Computed values

monoclinic zirconium dioxide (space group P21/c), La–Sc defect pair (La_Zr–Sc_Zr), charge -1, spin 1/2, about C1 symmetry, nucleus: O with 1 O at 2.12 Å, 3 Zr at 2.18 to 2.21 Å and 1 Sc at 2.66 Å, 2.12 Å from the atom with the most spin by DD-PBE0 on HSE06 geometries (remark: this charge is never the stable one) → isotropic hyperfine parameter a for ¹⁷O -72.5 MHz, ¹⁷O dipolar hyperfine coupling T (A∥ = a_iso + 2T) -75.8 MHz, ¹⁷O quadrupole coupling constant -6.98 MHz, Voronoi atomic spin population ρ 0.467 electrons
oxygen at an interstitial site near the junction of orthorhombic-phase Hf0.5Zr0.5O2(100) and amorphous Al2O3, 4.7 Å into the orthorhombic Hf0.5Zr0.5O2 from interface 2, bonded to 1 Hf + 2 Zr at charge 0, bonded to 2 Hf + 2 Zr at charge -2 by TASK (remark: one site in one model; shallow levels aren't counted; the defect moves or rebonds away from this site; its depth differs with its charge) → stable charge q for EF at the VBM of orthorhombic Hf0.5Zr0.5O2 0.00 e, stable charge state with the Fermi level at the CBM of orthorhombic Hf0.5Zr0.5O2 -2 e
amorphous 1:1:4 indium-gallium-zinc oxide, Zn atom (bonded to 4 O; 4.00 Å from the defect) at interstitial H (charge -1; as H on metal; nearest metals Zn at 1.6 Å, Zn at 1.7 Å, In at 2.9 Å, In at 2.9 Å and Zn at 3.0 Å) by r2SCAN (remark: such values missed their lab check; a learned potential made the glass; usually not the lowest form at this charge) → ⁶⁷Zn quadrupolar coupling constant C_Q 43.3 MHz, quadrupolar asymmetry parameter ηQ 0.21
substrate-free film of 6 cation layers cut parallel to (0001) from a wurtzite-type ZnO crystal (P63mc), 2×2 in-plane supercell, A = 36 Å², 3 NH2⁻ added to the positive termination and an equal number of H⁺ to the negative one by r2SCAN+rVV10 (remark: not checked against measurements; the relaxation didn't fully converge) → d_1,2 (cation layers numbered from the P+ surface) 2.701 Å, d_2,3 (cation layers numbered from the P+ surface) 2.639 Å, d_3,4 (cation layers numbered from the P+ surface) 2.636 Å, d_4,5 (cation layers numbered from the P+ surface) 2.637 Å, d_5,6 (cation layers numbered from the P+ surface) 2.645 Å
antipolar Pbca phase of ZrO2 with Y substituted on 12.5% of the cation sites and 3.12% of the O sites vacant for charge compensation, lattice-matched to the polar phase's (111) plane under 0% biaxial strain, own minimum-energy orientation, cation disorder from a single Zr28Y4O62 SQS by r2SCAN+rVV10 → effective coordination number of Y 6.8, average bond distance of Y to its bonded neighbors 2.287 Å, effective coordination number of Zr 6.6, average bond distance of Zr to its bonded neighbors 2.141 Å, effective coordination number of O 3.4, average bond distance of O to its bonded neighbors 2.152 Å
monoclinic HfO2(001) surface after amination, with 3.8 bridging NH2 per nm² and 3.8 bridging OH per nm², band of the antisymmetric N-H stretch of NH2 bonded to two Hf (2 modes per cell) at the reacting site before the step N-H* + MoO2Cl2 → N-MoO2Cl* + HCl, cell covering 1.1 square nanometres by rev-vdW-DF2 (remark: not checked against measurements) → integrated IR absorption intensity per cell, polarised along the surface normal 2.4 km/mol
rutile SnO2 (space group P42/mnm), Cr on Sn's site, charge -1, spin 3/2, about D2h symmetry, nucleus: Sn with 6 O at 2.03 to 2.09 Å, 3.68 Å from the atom with the most spin, mean of 4 alike by PBEsol on HSE06 geometries (remark: not a gapped ground state in this method; the isotropic part lacks core polarization) → ¹¹⁹Sn isotropic hyperfine parameter -114 MHz, A_dip(¹¹⁹Sn) (A∥ = A_iso + 2A_dip) -0.90 MHz
amorphous In-Zn oxide (In:Zn = 1:2), In atom (bonded to 4 O; to 6 O without the defect; 2.66 Å from the defect) at an O vacancy with two H 4.3 Å away (charge 0; as two H on metals; the missing O was bonded to 4 In; the metals nearest to the vacant site are In at 2.2 Å, In at 2.7 Å, In at 2.7 Å, In at 2.9 Å and Zn at 3.0 Å) by LAK on r2SCAN geometries (remark: such values missed their lab check, which had only other elements; a learned potential made the glass; includes a lasting rearrangement of the glass) → QCC C_Q for In-115 223 MHz
hexagonal boron nitride, O–vacancy defect pair (O_N–Vac_B), at the measured lattice, charge 0, spin 1, about C2v symmetry, nucleus: O with 2 B at 1.38 Å, part of the defect, 2.76 Å from the atom with the most spin by HSE06 → isotropic hyperfine parameter a for ¹⁷O -18.6 MHz, ¹⁷O dipolar hyperfine coupling T (A∥ = a_iso + 2T) -3.34 MHz, ¹⁷O quadrupole coupling constant -5.18 MHz, electric field gradient asymmetry parameter 0.61, Voronoi atomic spin population ρ 0.041 electrons, s-projected spin magnetization within the atom's PAW sphere 0.004 electrons
alpha-aluminum oxide, Nb incorporated on the Al sublattice (Nb_Al), N↑ − N↓ equivalent to 0 μB at q = +2 and 1 μB at q = +1 by HSE06 → offset ΔQ of the potential energy curve minima for charge states +2 and +1 1.15 amu^½ Å, max. atomic displacement, +2/+1 0.10 Å
the reaction cyclo[CH2CH2CH2CHCH2CH2CHCH]* → cod* + H* on Al/Cu-terminated η2-CuAl(001) (axes b < c < a), cod: 1,5-cyclooctadiene by r2SCAN+rVV10//rev-vdW-DF2 (remark: not checked against measurements) → reaction energy with each species adsorbed separately 0.54 eV
polar orthorhombic (Pca21) ZrO2 with Y on 6.25% of the cation sites and Mo on 3.12% of the cation sites, zero stress, single Zr29Y2MoO64 SQS, single domain, axis 1 ∥ long axis, axis 3 ∥ P (fluorite reference) by r2SCAN+rVV10 (remark: not checked against measurements) → stiffness matrix element C44 84 GPa, stiffness matrix element C55 82 GPa, stiffness matrix element C66 118 GPa